Computed values

Zr₂AgIn in P4/mmm, V(Zr)[0], 32-atom cell, from the pure elements
functional: HSE
remark: doubtful: it includes the strain energy of another functional's geometry
formation energy E_f: 1.71 eV

3R-copper aluminum oxide, W(Cu), 1 in 16
functional: HLE16
cell spin magnetic moment: 5.002 μ_B
largest on-site spin moment: 3.554 μ_B

Sc4GaN5 in Immm
functional: GGA-PBEsol
B0: 213 GPa

Mn₂Fe₅Al(100) surface in I4/mmm, 5.8 Å film
functional: HSE
remark: doubtful: it includes the strain energy of another functional's geometry
surface energy γ: 1.33 J/m²

Ag₃Hg₂In₃Te₂Se₆ in P1
functional: HISS
hole eff. mass (directional harmonic avg.): 0.223 m_e
ΔE_mix vs. P-4 Ag₃Hg₂In₃Te₈ and P-4 Ag₃Hg₂In₃Se₈: 9.606 meV per atom

ordered HgS₀.₅Te₀.₅ in I-42d
functional: r²SCAN
calculated electronic band gap: 0.00 eV

Sc₂Ge₂Te₅ in R3m, Sb(Te) (site 4 of 5), 1 in 20
functional: r²SCAN+rVV10
density of states N(E) averaged over approximately EF ± 0.4 eV: 0.182 states/eV per atom

Hf₃C₂N in C2/m
functional: SevenNet-l3i5 (machine-learned potential)
average volume per atom: 12.3 Å³ per atom

Ba₂Ag in P31m
functional: GGA-PBEsol
a-axis length: 9.000 Å
unit-cell edge length c: 5.021 Å

Co2NiAl4 in R3m, (11-20) surface, 5.4 Å film
functional: HSE
density of states N(E) averaged over approximately EF ± 0.2 eV: 0.228 states/eV per atom
degree of spin polarisation around EF: 23.96 %
largest on-site spin moment: 1.815 μ_B

Hf3NbAl8 in Cm, Zn substituting for Al (site 2 of 4), 1 in 24
functional: OFR2
density of states N(E) averaged over approximately EF ± 0.4 eV: 0.378 states/eV per atom

Ti₂TaMo₂ in R-3m, Mo(Ta)[0], 35-atom cell
functional: r²SCAN+rVV10
density of states N(E) averaged over approximately EF ± 0.4 eV: 1.038 states/eV per atom